optB88-vdW//rev-vdW-DF2 gives the reaction Al(C2H5)2(EtCp)* → Al(C2H5)2* + (EtCp)* on Al/Ni-terminated NiAl(110) (remark: the same calculation in rev-vdW-DF2 missed its lab check; a bond is so stretched that an adsorbate may be little more than its pieces; only an estimate, as no saddle converged) an activation barrier from the adsorbed reactant of 0.34 eV.

r2SCAN+rVV10//rev-vdW-DF2 predicts that *CHOH → *HCO + *H on Al3Ti(110) (Al-terminated) (remark: the same calculation in rev-vdW-DF2 missed its lab check) has an activation barrier from the adsorbed reactant of 0.63 eV.

RPBE//rev-vdW-DF2 predicts that the reaction Ni(dmap)* → Ni(CH3N(CH3)CH2C(CH3)O)* + H* on Ni(111) (dmap: 1-dimethylamino-2-propoxide) has an activation barrier from the adsorbed reactant of 0.99 eV.

rev-vdW-DF2 gives hydrogen loss from adsorbed COOH (COOH* → CO2* + H*) on the Ni/Si-terminated NiSi(010) slab with bulk axes b < a < c (remark: this method missed its lab check) an activation barrier from the adsorbed reactant of 0.54 eV.

rev-vdW-DF2 gives the surface reaction CHCH(O)CHC_ads → CCHCH(C)O_ads + H_ads on single-crystal Ir(111) (remark: this method missed its lab check) an activation barrier from the adsorbed reactant of 0.58 eV.

RPBE//rev-vdW-DF2 gives the reaction Ti(CH3CH(CH3)O)2* → Ti(CH3CH(CH3)O)* + CH3CH(CH3)O* on Si-terminated C54-TiSi2(111) an activation barrier from the adsorbed reactant of 0.13 eV.

r2SCAN+rVV10//rev-vdW-DF2 gives CH3C(O)CHC(CH2)O ligand detachment from Ir(CH3C(O)CHC(CH2)O)(CO)2* to give Ir(CO)2* and CH3C(O)CHC(CH2)O* on the Al/Ir termination of IrAl(110) (remark: the same calculation in rev-vdW-DF2 missed its lab check) an activation barrier from the adsorbed reactant of 1.07 eV.

optB88-vdW//rev-vdW-DF2 predicts that the reaction B2* → 2 B* on Al-terminated γ-TiAl(110) (remark: the same calculation in rev-vdW-DF2 missed its lab check; the saddle has no imaginary mode on a rigid slab; the barrier may be too low, as DFT didn't follow the whole path) has an activation barrier from the adsorbed reactant of 1.52 eV.

optB88-vdW//rev-vdW-DF2 predicts that the elementary step Al(CH2CHCH2)(C2H5)2* → Al(C2H5)2* + CH2CHCH2* on CoAl(110) with mixed Al/Co termination (remark: the same calculation in rev-vdW-DF2 missed its lab check; a bond is so stretched that an adsorbate may be little more than its pieces; the saddle has no imaginary mode on a rigid slab) has an activation barrier from the adsorbed reactant of 0.19 eV.

r2SCAN+rVV10//rev-vdW-DF2 predicts that the reaction Cu(CF3C(O)CC(CF3)O)(hfac)* → Cu(hfac)* + CF3C(O)CC(CF3)O* on Al-terminated θ-CuAl2(001) (hfac: hexafluoroacetylacetonate) (remark: the same calculation in rev-vdW-DF2 missed its lab check; the saddle has no imaginary mode on a rigid slab; the surface itself rearranges; further bonds break past the saddle) has an activation barrier from the adsorbed reactant of 0.79 eV.

RPBE//rev-vdW-DF2 predicts that the surface reaction CH3C(CH3)OH_ads → CH3C(CH2)OH_ads + H_ads on single-crystal Rh(111) has an activation barrier from the adsorbed reactant of 0.64 eV.

optB88-vdW//rev-vdW-DF2 predicts that the reaction cyclo[C(C(C)(CH2))CCC(CH2)CHCH]* → cyclo[C(CC)CCC(CH2)CHCH]* + CH2* on Ru(10-15) (remark: the same calculation in rev-vdW-DF2 missed its lab check) has an activation barrier from the adsorbed reactant of 1.41 eV.

r2SCAN+rVV10//rev-vdW-DF2 gives the reaction Ru(C6H6)(chd)* → Ru(chd)* + C6H6* on Al-terminated RuAl(100) (chd: 1,3-cyclohexadiene) (remark: the same calculation in rev-vdW-DF2 missed its lab check; only an estimate, as no saddle converged) an activation barrier from the adsorbed reactant of 1.77 eV and an energy of the transition state relative to the gas-phase reactant of 1.09 eV.

r2SCAN+rVV10//rev-vdW-DF2 gives the dissociation of adsorbed Ti(NH3)F into adsorbed Ti(NH3) and F on the N/Ti-terminated TiN(100) surface (remark: the same calculation in rev-vdW-DF2 missed its lab check; the top lies below the separated reactants or products) an activation barrier from the adsorbed reactant of 0.81 eV.

RPBE//rev-vdW-DF2 gives the reaction PF* → F* + P* on Ni-terminated δ-Ni2Si(100) (axes b < a < c) an activation barrier from the adsorbed reactant of 0.72 eV.

r2SCAN+rVV10//rev-vdW-DF2 gives the reaction H2* → 2 H* on Si-terminated HfSi(210) (axes b < c < a) (remark: the same calculation in rev-vdW-DF2 missed its lab check) an activation barrier from the adsorbed reactant of 0.61 eV and an energy of the transition state relative to the gas-phase reactant of 0.17 eV.

RPBE//rev-vdW-DF2 predicts that the reaction NH2* → NH* + H* on Si-terminated hexagonal MoSi2(10-11) has an activation barrier from the adsorbed reactant of 1.44 eV.

r2SCAN+rVV10//rev-vdW-DF2 predicts that the reaction CpH* → (Cp)* + H* on Si-terminated ZrSi2(021) (axes c < a < b) (remark: the same calculation in rev-vdW-DF2 missed its lab check) has an activation barrier from the adsorbed reactant of 1.12 eV and an energy of the transition state relative to the gas-phase reactant of -0.60 eV.

rev-vdW-DF2 predicts that the reaction CHCHCHCC* → CCHCHCC* + H* on Mo(111) (remark: this method missed its lab check) has an activation barrier from the adsorbed reactant of 0.69 eV.

rev-vdW-DF2 gives the dissociation step *CH3CC → *CH3C + *C on the Si-terminated (110) facet of Mo3Si (remark: this method missed its lab check) an activation barrier from the adsorbed reactant of 1.57 eV.

rev-vdW-DF2 predicts that *MoO(H2O)(NH2) → *MoO(NH2) + *H2O on β-Mo2N(001) (Mo/N-terminated) (remark: this method missed its lab check; the saddle is mainly another motion than the bond's breaking) has an activation barrier from the adsorbed reactant of 0.36 eV.

r2SCAN+rVV10//rev-vdW-DF2 gives the reaction Co(EtCp)* → Co(cyclo[C(CHCH3)CHCHCHCH])* + H* on Si-terminated CoSi2(111) (remark: the same calculation in rev-vdW-DF2 missed its lab check) an activation barrier from the adsorbed reactant of 1.10 eV.

optB88-vdW//rev-vdW-DF2 predicts that CH2CHC(ads) → CH2(ads) + CHC(ads) on PtSi(011) with Si termination, axes b < a < c (remark: the same calculation in rev-vdW-DF2 missed its lab check) has an activation barrier from the adsorbed reactant of 1.42 eV.

rev-vdW-DF2 predicts that *SiBrN(CH3)2 → *SiN(CH3)2 + *Br on NbSi2(10-12) (Si-terminated) (remark: this method missed its lab check) has an activation barrier from the adsorbed reactant of 0.60 eV.